DFT results

MoMn₅ (F4̄3m, #216) | DFT-r2SCAN | states at the Fermi level: 0.75 per eV per atom
Y₆Ag₅Bi (Immm, #71) | DFT-r2SCAN | states at the Fermi level: 0.70 per eV per atom
Ru₃P₂ (P3̄m1, #164) | DFT-r2SCAN | states at the Fermi level: 0.44 per eV per atom
Sc₄MgAgAl₂ (R3̄m, #166) | DFT-r2SCAN | states at the Fermi level: 0.73 per eV per atom